* KZnInBr4 (P21/m): r²SCAN+rVV10 shifted to the HSE06 gap refractive index in the long-wavelength limit 1.95, electronic dielectric constant 3.81, refractive index n (λ = 589 nm) 2.02, long-wavelength birefringence 0.072, refractive-index anisotropy at 589 nm 0.086, Abbe number (νd) 18
* Cs2CuAmCl6 (Fm-3m, no. 225): r²SCAN+rVV10 colour parameter L* 35, a* -1, b* (CIELAB color) -5, CIELAB chroma 5